DFT results

Within DFT (PBEsol), ZrPtS4 (P2/m, #10) is found to have an electron effective mass of 0.40 m_e.
Within r2SCAN meta-GGA, Na4FeO3 (Cc) (+2% uniaxial strain along [001]) is found to have an electron effective mass of 0.48 m_e.
K2NiF4-type Sr2ZrO4 was studied in revTPSS (remark: doubtful), where its electron effective mass equals 0.52 m_e.
Within mBJ, ordered HfS1.5Se0.5 (P3m1, #156) is found to have an electron effective mass of 0.67 m_e.
InVP2Cl2 (Pm, #6) was studied in PBE+D3(BJ) (remark: doubtful: the gap is so narrow that the bands may be inverted), where its electron effective mass equals 0.64 m_e.
Within GFN1-xTB (tight binding), AlB3P4 (P-43m, #215) (ε_[111] = +1.5%, uniaxial) is found to have an electron effective mass of 0.09 m_e.
ordered Hf0.5Zr0.25Ti0.25O2 (Pmm2, #25) was studied in optB88-vdW (remark: doubtful: the differences between the cells may be largely numerical noise or rounding), where its electron effective mass equals 1.27 m_e.
ordered Zr0.5Ti0.5O2 (P4/mmm, #123) was studied in DFT (PBEsol) (remark: doubtful), where its electron effective mass equals 2.11 m_e.
Sb2ScAlO6 (Pmm2, #25) was studied in DFT-LDA, where its electron effective mass equals 0.31 m_e.
Within r2SCAN meta-GGA, YSc4N5 (I4/m) (remark: doubtful) is found to have an electron effective mass of 0.24 m_e.
ordered In0.25Ga0.75S (P3m1, #156) was studied in r2SCAN meta-GGA, where its electron effective mass equals 0.55 m_e.
Within DFT (PBEsol), ordered In0.5Al0.5N (P3m1, #156) is found to have an electron effective mass of 0.13 m_e.
Within r²SCAN+SOC, Ba2HfPbO6 (P4/mmm, #123) (ε_[001] = -2.4%, uniaxial) is found to have an electron effective mass of 0.23 m_e.
Cd2ZnTe3 (Imm2, #44) was studied in r2SCAN meta-GGA, where its electron effective mass equals 0.10 m_e.
Within r2SCAN meta-GGA, Y2AlBN4 (Cm, #8) (at a pressure of 5 GPa) is found to have an electron effective mass of 0.41 m_e.
HfSnSi2O8 (I-4m2, #119) (-1.5% axial strain along [001] at fixed cross-section) was studied in DFT (PBEsol), where its electron effective mass equals 0.43 m_e.
MgB2ZrO6 (R-3, #148) (ε_biax = -2.25% in the (0001) plane) was studied in DFT (PBEsol) (remark: doubtful), where its electron effective mass equals 2.53 m_e.
ordered In0.5Ga0.25Al0.25As (Cm, #8) was studied in r²SCAN+D3(BJ), where its electron effective mass equals 0.05 m_e.
Within PBEsol+D3, In4Ga4SSe7 (P3m1) (+0.75% biaxial strain in the (0001) plane) is found to have an electron effective mass of 0.10 m_e.
Within DFT (PBE), CdPbSSe (P3m1) (on the lattice of CdHgSSe) is found to have an electron effective mass of 0.21 m_e.
Within DFT (PBEsol), CaSc2HfO6 (P4/mmm) is found to have an electron effective mass of 0.57 m_e.
Within DFT (PBE), CsKH6SnO6 (R3, #146) (ε_biax = +1% in the (0001) plane) is found to have an electron effective mass of 0.44 m_e.
Within rev-vdW-DF2, ordered WSe0.5Te1.5 (Imm2, #44) (remark: doubtful) is found to have an electron effective mass of 0.46 m_e.
ordered Ga0.25Al0.75As0.75Sb0.25 (Cm, #8) ([001], [010] shear strain component = +4.5%) was studied in GLLB-SC (remark: doubtful), where its electron effective mass equals 0.39 m_e.